DFT results

Crystal, Symmetry, Case, Functional, Remark, ΔHf [eV/atom]
In2TeS, "Pmn21, No. 31", -, WC, doubtful: it includes the strain energy of another functional's geometry, -0.4
Sr8AsP5, "I-4, No. 82", -, r2SCAN+rVV10, doubtful: it includes the strain energy of another functional's geometry, -1.2
ZrHfN2O, "I4mm, No. 107", -, r2SCAN, -, -2.4
Pb2CdI6, P-31m, "sheet, 1 layer", rev-vdW-DF2, -, -0.8
Fr2As3, Fmmm, -, PET-MAD-S 1.6 (machine-learned potential), -, -0.5
copper molybdenum tungsten selenide Cu4MoWSe8, "I-4m2, No. 119", -, rev-vdW-DF2, -, -0.3
calcium gold nitride Ca2AuN, "Cmcm, No. 63", -, LDA, doubtful: it includes the strain energy of another functional's geometry, -1.0
Hg5CdS3Se3, "Cm, No. 8", -, r2SCAN, -, -0.3
yttrium germanide Y5Ge6, "Cmmm, No. 65", -, mBEEF, doubtful: it includes the strain energy of another functional's geometry, -0.8
Cs3Au2I, P4/mmm, -, PET-OMat-S (machine-learned potential), -, -0.8
lanthanum zinc silicide LaZnSi, "I-4m2, No. 119", -, r2SCAN, -, -0.7
manganese aluminum silicide Mn2AlSi, "P4/mmm, No. 123", -, HSE06, doubtful: it includes the strain energy of another functional's geometry, 0.4
Rb2OsO4, I-42m, -, MS1, doubtful: it includes the strain energy of another functional's geometry, -1.3
Sc6Ru4Ir intermetallic, "Imm2, No. 44", -, PBEsol, -, -0.5
AgCuS6, C2/m, "sheet, 1 layer", r2SCAN+D4, doubtful: the cell's symmetry or starting geometry may have kept it from a lower structure, 0.0
Sc2Ti2Sn2O, I4/mmm, -, HSE06, doubtful: it includes the strain energy of another functional's geometry, -1.2